First-principles data

At the r²SCAN level, tetragonal (P42/nmc) HfO2 with Ge on 25% of the cation sites (stress-free, one quasi-random Hf24Ge8O64 cell) (remark: the same calculation in r2SCAN+rVV10 missed its lab check; the tetragonal cell is distorted, and is tetragonal only on average; the cell is held, and may deform if free) shows a mean static permittivity (at fixed strain) of 26.6, a lowest principal static permittivity (at fixed strain) of 16.6, a middle principal static permittivity (at fixed strain) of 28.1 and a highest principal static permittivity (at fixed strain) of 35.2. According to r²SCAN, tetragonal P42/nmc ZrO2 with Ge substituting 6.25% of the cations (in-plane lattice fixed to the polar phase's (111) plane at -2% biaxial strain, most stable orientation of this phase, one Zr30Ge2O64 special quasirandom structure) (remark: the same calculation in r2SCAN+rVV10 missed its lab check; the tetragonal cell is distorted, and is tetragonal only on average) has a mean static permittivity (at fixed strain) of 56.6, a static permittivity normal to the film (at fixed strain, with its fourfold axis at about 55° to the film's normal) of 80.9, a lowest principal static permittivity (at fixed strain) of 18.7, a middle principal static permittivity (at fixed strain) of 38.3 and a highest principal static permittivity (at fixed strain) of 112.8. At the r2SCAN+rVV10 with PBEsol's Born charges and ε∞ level, anatase-type TiO2 with Ge occupying 4 of the Ti sites in 8 formula units (P2221, one SQS relaxed to σij = 0, ideal anatase frame with a ≤ b, single domain, 0 K, constant strain) (remark: this method missed its lab check) shows a mean static permittivity of 19.8, a static permittivity along a of 22.5, a static permittivity along b of 22.5 and a static permittivity along c of 14.3. At the r2SCAN+rVV10 level, Hf0.5Zr0.5O2 with the monoclinic P21/c structure, Ga acceptors on 6.25% of the cation sublattice, O-site vacancies (1.56%) providing charge compensation (in-plane lattice fixed to the polar phase's (001) plane at -3% biaxial strain, most stable orientation of this phase, one Hf15Zr15Ga2O63 special quasirandom structure) (remark: not checked against measurements) shows a mean static permittivity (at fixed strain) of 17.6, a static permittivity normal to the film (at fixed strain, with its long axis along the film's normal and its twofold axis in the film's plane) of 15.5, a mean optical permittivity of 4.72, a lowest principal static permittivity (at fixed strain) of 15.0, a middle principal static permittivity (at fixed strain) of 18.2 and a highest principal static permittivity (at fixed strain) of 19.5. At the r2SCAN+rVV10 level, tetragonal (P42/nmc) Hf0.5Zr0.5O2 with Ge on 6.25% of the cation sites (clamped to the polar phase's (111) plane at +1% biaxial strain, in its own lowest orientation, one quasi-random Hf15Zr15Ge2O64 cell) (remark: this method missed its lab check; the tetragonal cell is distorted, and is tetragonal only on average) shows a mean static permittivity (at fixed strain) of 35.5, a static permittivity normal to the film (at fixed strain, with its fourfold axis at about 55° to the film's normal) of 34.6, a lowest principal static permittivity (at fixed strain) of 19.1, a middle principal static permittivity (at fixed strain) of 41.1 and a highest principal static permittivity (at fixed strain) of 46.2. At the r2SCAN+rVV10 with PBEsol's Born charges and ε∞ level, perovskite BaTiO3 with 1 Zr for Ti in 8 formula units (stress-free, space group R3m, pseudocubic axes a ≤ b ≤ c, single domain at 0 K and fixed strain) (remark: this method missed its lab check; the cell is polar, so this may be a frozen ferroelectric's response) shows a mean static permittivity of 40.7, a static permittivity along a of 40.7, a static permittivity along b of 40.7 and a static permittivity along c of 40.7. At the PBEsol level, P21/c HfO2 with 6.25% Al on the cation sublattice, 1.56% compensating vacancies on the O sublattice and sequential dopant filling of adjacent (010) cation planes (indexed in the polar cell) (Hf30Al2O63 periodic cell, no epitaxial constraint, relaxed lattice) shows a mean static permittivity (at fixed strain) of 18.4, a lowest principal static permittivity (at fixed strain) of 16.3, a middle principal static permittivity (at fixed strain) of 18.9 and a highest principal static permittivity (at fixed strain) of 20.1. At the PBEsol level, rutile TiO2 with 2 Lu for Ti and 1 O vacancy in 12 formula units (lowest arrangement found, stress-free, space group Pm, the ideal rutile cell's axes a ≤ b, single domain at 0 K and fixed strain) (remark: the same calculation in r2SCAN+rVV10 missed its lab check; the rutile cell can't hold a distortion that may lower it; the cell is polar, so this may be a frozen ferroelectric's response; undoped rutile TiO2 comes out much too soft) shows a mean static permittivity of 47.8, a static permittivity along a of 44.5, a static permittivity along b of 44.5 and a static permittivity along c of 54.5. At the HSE06 level, tetragonal (P42/nmc) ZrO2 with La on 6.25% of the cation sites and F on 3.12% of the anion sites (stress-free, one quasi-random Zr30La2O62F2 cell) (remark: the same calculation in r2SCAN+rVV10 missed its lab check) shows a mean static permittivity (at fixed strain) of 54.1, a lowest principal static permittivity (at fixed strain) of 20.2, a middle principal static permittivity (at fixed strain) of 65.9 and a highest principal static permittivity (at fixed strain) of 76.1. According to LDA, yttrium–scandium co-doped tetragonal HfO2 (P42/nmc), on 6.25% and 6.25% of cation sites respectively, with 3.12% of O sites vacant as compensation (zero external stress, random alloy modelled by one Hf28Y2Sc2O62 SQS) (remark: the same calculation in r2SCAN+rVV10 missed its lab check; the tetragonal cell is distorted, and is tetragonal only on average) has a mean static permittivity (at fixed strain) of 25.6, a lowest principal static permittivity (at fixed strain) of 22.6, a middle principal static permittivity (at fixed strain) of 26.3 and a highest principal static permittivity (at fixed strain) of 28.1. According to HSE06, polar o-HfO2 co-doped with cation-site Nb (12.5%) and anion-site N (6.25%) (zero external stress, random alloy modelled by one Hf28Nb4O60N4 SQS) has a mean static permittivity (at fixed strain) of 23.4, a static permittivity along the long axis a (at fixed strain) of 20.4, a static permittivity along b (at fixed strain) of 25.3 and a static permittivity along the polar axis c (at fixed strain) of 24.6. At the r2SCAN+rVV10 with PBEsol's Born charges and ε∞ level, anatase TiO2 with 1 Hf for Ti in 8 formula units (stress-free, space group P-42m, the ideal anatase cell's axes a ≤ b, single domain at 0 K and fixed strain) (remark: this method missed its lab check) shows a mean static permittivity of 55.9, a static permittivity along a of 71.2, a static permittivity along b of 71.2 and a static permittivity along c of 25.1.